{"formula": "fluorine substituting for oxygen in amorphous InGaZnO4", "case": "at an O site originally bonded to Ga at 1.82 Å, In at 2.10 Å, In at 2.11 Å", "xc": "DD-PBE0", "remark": "a learned potential made the glass; not checked against measurements; one site in one model", "energy of the oxygen vacancy filling reaction with half a molecule of F2 (defect charge 0 unfilled and +1 filled, Fermi level at the conduction band minimum, negative if favoured) [eV]": -4.35, "energy of the oxygen vacancy filling reaction with half a molecule of F2 (defect charge +2 unfilled and +1 filled, Fermi level at the conduction band minimum, negative if favoured) [eV]": -5.42}